First-principles data

1. Zr4AlGe7 (space group I-4m2): r²SCAN 400–700 nm absorption cross section per volume of a sphere in water in the small-particle limit 9.7 μm²/μm³, 700–1350 nm absorption cross section per volume of a sphere in water in the small-particle limit 3.3 μm²/μm³
2. In$_2$SiSeS$_2$ (space group P$\bar{1}$): r2SCAN+rVV10 density of states effective mass of holes 1.7 m_0, N$_v$ at 300 K 5.6e+19 per cm³, splitting of the top two valence bands 0.23 eV
3. CrSiSe$_3$ (space group R$\bar{3}$): r2SCAN+rVV10 15 component of the elastic stiffness tensor in Voigt notation -4.2 GPa
4. Ir$_6$WTi (space group P4/mmm): r²SCAN Ir–Ir nearest-neighbor distance 2.71 Å, nearest-neighbour bond length d(W–Ir) 2.72 Å, nearest-neighbour bond length d(Ti–Ir) 2.73 Å
5. Rb3KAg2H6 (space group P-3m1): r²SCAN main component V$_{zz}$ of the EFG tensor at K -0.62 ×10²¹ V/m², potassium electric field gradient (EFG) asymmetry parameter 0.00, magnitude of the K quadrupole coupling constant 0.897 MHz, highest K NQR frequency 0.449 MHz, main component V$_{zz}$ of the EFG tensor at Ag 36.4 ×10²¹ V/m², silver electric field gradient (EFG) asymmetry parameter 0.00
6. AlGa$_2$Ag$_4$ (space group P$\bar{1}$): r²SCAN L* 90, a* coordinate in CIELAB color space 0.00, color parameter b* 1, CIELAB chroma C* 1
7. RuMn$_2$V$_3$ (space group P4/mmm): r²SCAN slope of ln(magnetic moment) vs. ln(volume) 2.31, bulk modulus 118 GPa
8. C$_4$H$_7$N$_5$O (space group P$\bar{1}$): r2SCAN+rVV10 24 component of the elastic stiffness tensor in Voigt notation -8.3 GPa, 25 component of the elastic stiffness tensor in Voigt notation 5.9 GPa, 26 component of the elastic stiffness tensor in Voigt notation -14.6 GPa, 34 component of the elastic stiffness tensor in Voigt notation -2.6 GPa, 35 component of the elastic stiffness tensor in Voigt notation -9.4 GPa, 36 component of the elastic stiffness tensor in Voigt notation -2.2 GPa
9. Ga$_4$MgS$_7$ (space group Pmn2$_1$): r²SCAN average partial charge on magnesium by Bader partitioning 1.70 e, average partial charge on gallium by Bader partitioning 1.31 e, average partial charge on sulfur by Bader partitioning -0.99 e
10. C15H17N3O3S (space group P-1): r2SCAN+rVV10 DOS effective mass m$_d$* of the conduction band 11 m_0, CB effective density of states at 300 K 9.1e+20 per cm³, energy difference between the first and second conduction bands 0.00 eV, hole effective mass 1.9 m_0, density of states effective mass of holes 3.2 m_0, N$_v$ at 300 K 1.5e+20 per cm³
11. Co8Pt3 (space group C2/m): r²SCAN 46 component of the elastic stiffness tensor in Voigt notation -9.5 GPa
12. Zn$_2$RhSr$_2$ (space group C2/m): r²SCAN resistivity–mean free path product along the worst axis 45.5 ×10⁻¹⁶ Ω m²